We ran ωB97M-V/SMD//B3LYP-D4 on Si-N bond breaking by H$_3$PO$_4$(aq) in SiCN modeled as a SiF$_3$-NHCH$_3$ cluster (1 M etchant, 3 more waters treated explicitly, associative channel) (remark: this method missed its lab check; in ωB97M-V/SMD it lies below a neighboring minimum, so is no barrier from that side) and found that its G$_{rel}$ of the 4th TS (H transfer, 25 °C, zero at separated reactants) is -62.6 kJ/mol.
We ran ωB97M-V/SMD//B3LYP-D4 on the aqueous cleavage of the Si-Si bond of SiF3-SiF3 (a cluster model of silicon) by water (3 further explicit waters, in pure water, associative path) (remark: this method missed its lab check; in ωB97M-V/SMD it lies below a neighboring minimum, so is no barrier from that side) and found that its G$_{rel}$ of the 4th TS (H transfer, 25 °C, zero at separated reactants) is -3.4 kJ/mol.
We ran ωB97M-V/SMD//B3LYP-D4 on Si–N bond rupture upon HF attack on the silicon nitride model compound SiF$_3$-N(SiH$_3$)$_2$ in aqueous media (cluster-continuum, 1 added explicit waters, etchant at 1 M, addition–elimination via an adduct) (remark: this method missed its lab check; no saddle was found, so a constrained structure stands in for it) and found that its free energy of the Si–N bond-breaking transition state TS4 relative to the isolated reactants at 25 °C is -0.2 kJ/mol.
We ran ωB97M-V/SMD//B3LYP-D4 on bond-breaking attack by aqueous HF$_2$⁻, with NH$_4$⁺ present, on the Si–O bond of the low-k SiOCH model cluster Si(CH$_3$)(OH)$_2$–OSi(OH)$_3$ (1 M pre-complexed etchant, +3 explicit H2O, associative route) (remark: this method missed its lab check; in ωB97M-V/SMD it lies below a neighboring minimum, so is no barrier from that side) and found that its free energy of the Si–O bond-breaking transition state TS4 relative to the isolated reactants at 25 °C is 45.4 kJ/mol.